Compound; Symmetry; Functional; Result
Gd4CaO7; P-1; DFT (r2SCAN); computed least direct gap 4.14 eV
RbK2GaAs2; Ibam; r2SCAN+rVV10 shifted to the HSE06 gap; "refractive index at long wavelengths 2.64; electronic permittivity 6.98; refractive index at 589 nm 3.35; birefringence at long wavelengths 0.132; birefringence at 589 nm 0.382; onset of direct absorption at 1 per μm 1.29 eV"
In4Ag2Ba3; C2/m; DFT (r2SCAN); "wavelength (dip in reflectance) 460 nm; reflectance (dip in reflectance) 43 %"
CaRb2CsCl5; Immm; r2SCAN+rVV10; distance to the next valence band 0.00 eV
Ba3SnS4; Pm-3m; r2SCAN+rVV10; "electrons per atom (filled shells, Ba 5p) 6.0; band centre from the valence band top (filled shells, Ba 5p) -12.30 eV; electrons per atom (filled shells, Sn 5s) 1.9; band centre from the valence band top (filled shells, Sn 5s) -6.09 eV; electrons per atom (filled shells, Sn 5p) 1.7; electrons per atom (filled shells, S 3p) 5.3"
Al4CdAs4Se; R3m; DFT (r2SCAN); "mean Bader basin volume (Cd) 21.8 Å³; mean Bader basin volume (Al) 7.5 Å³; mean Bader basin volume (As) 38.5 Å³; mean Bader basin volume (Se) 32.7 Å³"
Mo2BiF11; Ibam; r2SCAN+U shifted to the HSE06 gap; "refractive index at long wavelengths 1.72; electronic permittivity 2.96; refractive index at 589 nm 1.75; birefringence at long wavelengths 0.019; birefringence at 589 nm 0.021; Abbe number 27"
Sr2TlKCl6; R3; r2SCAN+rVV10 shifted to the HSE06 gap; "refractive index at 589 nm (across c) 1.71; refractive index at 589 nm (along c) 1.69"
MnZnRbCl5; C2/c; hybrid DFT (HSE06); computed band gap 5.0 eV
Pt4Ca3As4; Pmmm; DFT (r2SCAN); formation energy -1.0 eV/atom
Ag3In; Pmm2; DFT (r2SCAN); resistivity times mean free path along worst axis 12.0 ×10⁻¹⁶ Ω m²
CdCu2Sc3; P4/mmm; DFT (r2SCAN); "nearest neighbours (Sc–Cu) 2.79 Å; nearest neighbours (Sc–Cd) 3.07 Å"